First-principles data

* Ge4SeS3 (P-1, triclinic), arsenic substitutional on sulfur (As_{S}), alloy with ordered site occupancy, 2i crystallographic site with 3 adjacent germanium atoms, 2.44 Å away on average: r2SCAN+rVV10 distance from the As atom to its nearest neighbour, Se (charge +1) 2.53 Å, displacement of the As atom from the lattice site (charge +1) 0.60 Å, distance from the As atom to its nearest neighbour, Ge (charge -1) 2.51 Å, displacement of the As atom from the lattice site (charge -1) 0.20 Å
* GaP(110) at zero adsorbate coverage, etch step (*P)2(*PH)GaCl → the surface without it + GaCl(g) (GaCl leaving; once the site has reacted with 1 HCl), periodic surface cell, 1.25 nm² in area: HSE06-D3(BJ)//r2SCAN+rVV10 (remark: not checked against measurements; it's only for a move to another site) reaction energy (to the adsorbed products, before desorption) 2.10 eV